First-principles data

Sc2Pd2Sn (#127), substitutional antimony impurity at the tin site, 1 of 6 replaced | r2SCAN (remark: doubtful) | substitution energy -0.20 eV
Ba4SrAu (#11), substitutional palladium impurity at the gold site, 1 of 4 replaced | PET-OMat-S (machine-learned potential) | substitution energy 0.34 eV
CdCN2 (cadmium cyanamide) (#166), substitutional zinc impurity at the cadmium site, 1 of 8 replaced | PBEsol | substitution energy -0.18 eV
TaNb2MoC2 (#156), substitutional silicon impurity at the carbon site (next to 6 Nb), 1 of 8 replaced | r2SCAN | substitution energy 3.74 eV
Pd2Cu3Ga8 (Cmmm), Zn substituting for Ga (next to 4 Cu, 4 Ga and 2 Pd), 1 in 16 | PBEsol | substitution energy 0.08 eV
TiMoSi (#157), substitutional hafnium impurity at the titanium site, 1 of 9 replaced | optB88-vdW (remark: doubtful: it includes the strain energy of another functional's geometry) | substitution energy -0.03 eV
In4GaP2As3 (P1), Sn substituting for P (next to 1 Ga and 3 In), 1 in 6 | mBEEF (remark: doubtful: it includes the strain energy of another functional's geometry) | substitution energy 1.69 eV
chalcopyrite CuAlSe2 (I-42d), B substituting for Al, 1 in 8 | r2SCAN+D3(BJ)+SOC | substitution energy 2.54 eV
ordered Hf0.875Zr0.125N (#2), substitutional sulfur impurity at the nitrogen site (site 3 of 4), 1 of 16 replaced | r2SCAN (remark: doubtful) | substitution energy 2.69 eV
Mo3ReS6Te2 (#1), substitutional iodine impurity at the sulfur site (site 6 of 6), 1 of 12 replaced | rVV10 | substitution energy 1.30 eV
Pt2PdAl (#69), substitutional gallium impurity at the aluminum site, 1 of 8 replaced | PET-MAD-S 1.6 (machine-learned potential) | substitution energy 0.87 eV
Pd3S (#63), substitutional antimony impurity at the palladium site (9-fold site), 1 of 24 replaced | PET-OMat-S (machine-learned potential) | substitution energy 0.20 eV
La2Ag2O5 (C2/m), Hg substituting for Ag, 1 in 8 | BEEF-vdW (remark: doubtful: it includes the strain energy of another functional's geometry) | substitution energy 0.16 eV
ZnIn2SnAs4 (#121), substitutional phosphorus impurity at the arsenic site, 1 of 16 replaced | r2SCAN | substitution energy 0.04 eV
rock-salt indium monotelluride, substitutional tungsten impurity at the indium site, 1 of 16 replaced | PET-MAD-S 1.6 (machine-learned potential) | substitution energy 2.53 eV
In2GaBSb4 (#25), substitutional cadmium impurity at the indium site, 1 of 8 replaced | HSE06 (remark: doubtful: it includes the strain energy of another functional's geometry) | substitution energy 0.49 eV
KLiPdCl6 (#149), substitutional bromine impurity at the chlorine site, 1 of 36 replaced | vdW-DF3-opt2 (remark: doubtful: it includes the strain energy of another functional's geometry) | substitution energy 0.22 eV
Cu2ZnSnS4 (CZTS) (#82), substitutional scandium impurity at the zinc site, 1 of 4 replaced | vdW-DF2 (remark: doubtful: it includes the strain energy of another functional's geometry) | substitution energy -2.47 eV
chalcopyrite cadmium germanium arsenide (#122), substitutional silicon impurity at the arsenic site, 1 of 16 replaced | PET-OMat-S (machine-learned potential) | substitution energy 0.87 eV
U2Co2Al (#127), substitutional iron impurity at the cobalt site, 1 of 12 replaced | r2SCAN | substitution energy 0.30 eV
ordered Hg0.5Zn0.5Se (#115), substitutional boron impurity at the zinc site, 1 of 8 replaced | PET-MAD-S 1.6 (machine-learned potential) | substitution energy 2.47 eV
corundum-type vanadium sesquioxide (#167), substitutional lead impurity at the vanadium site, 1 of 16 replaced | HSE06 | substitution energy 6.40 eV
Pt2CuAl (#123), substitutional iron impurity at the aluminum site, 1 of 8 replaced | PET-OMat-S (machine-learned potential) | substitution energy 2.07 eV
ordered NbAs0.125P0.875 (#38), substitutional bismuth impurity at the phosphorus site (site 3 of 5), 1 of 14 replaced | optPBE-vdW | substitution energy 3.75 eV